First-principles data

Crystal & Case & Theory & Remark & Binding energy relative to the free atom (positive = bound) [eV] \\
\hline
a single W adatom on Ti(0001) & unreacted with the surface & r2SCAN+rVV10 & this method missed its lab check; the slab's magnetism may be an artefact & 5.48 \\
single Ti adatom on Si(111), with one CH3 on each top Si atom & unreacted with the surface & HSE06+D3(BJ)//r2SCAN+rVV10 & the same calculation in r2SCAN+rVV10 missed its lab check; an atom lies within the surface; the program warned about an electronic state & 2.14 \\
a single Mo adatom on monolayer MoSe2 & unreacted with the surface & r2SCAN+rVV10 & this method missed its lab check & 0.97 \\
a single Cu adatom on bare TiN(100) & unreacted with the surface & r2SCAN+rVV10 & this method missed its lab check & 1.95 \\
one adsorbed Ir atom on an Ru(0001) substrate & unreacted with the surface & r2SCAN+rVV10 & this method missed its lab check & 6.13 \\
a single Rh adatom on Si0.5Ge0.5(100)-(2×1), with one H on each dimer atom & including any reaction with the surface & HSE06+D3(BJ)//r2SCAN+rVV10 & the same calculation in r2SCAN+rVV10 missed its lab check; an atom lies within the surface; it reacts with the surface, and a lower structure may well be missing & 4.30 \\
single Au adatom on α-cristobalite SiO2(101) with 4.9 single silanols per nm² & unreacted with the surface & HSE06+D3(BJ)//r2SCAN+rVV10 & the same calculation in r2SCAN+rVV10 missed its lab check & 0.34 \\
single Au adatom on hydroxylated α-Al2O3(0001), with 15.3 bridging OH per nm² & unreacted with the surface & rev-vdW-DF2 & the same calculation in r2SCAN+rVV10 missed its lab check & 0.82 \\
a single Co adatom on chlorinated monoclinic HfO2(-111), with 2.3 terminal Cl and 6.9 bridging Cl per nm² & including any reaction with the surface & r2SCAN+rVV10 & this method missed its lab check; it reacts with the surface, and a lower structure may well be missing & 2.47 \\
a single Ir adatom on W(110) & unreacted with the surface & RPBE & the same calculation in r2SCAN+rVV10 missed its lab check & 7.00 \\
single Ir adatom on β-Si3N4(10-10) with 4.5 NH2 and 4.5 NH per nm² & unreacted with the surface & PBEsol & the same calculation in r2SCAN+rVV10 missed its lab check; an atom lies within the surface; rests on an intact structure that is metastable against reacting with the surface & 3.45 \\
single titanium adatom on the clean tantalum-terminated (0001) surface of θ-TaN & unreacted with the surface & PBEsol & the same calculation in r2SCAN+rVV10 missed its lab check & 5.67 \\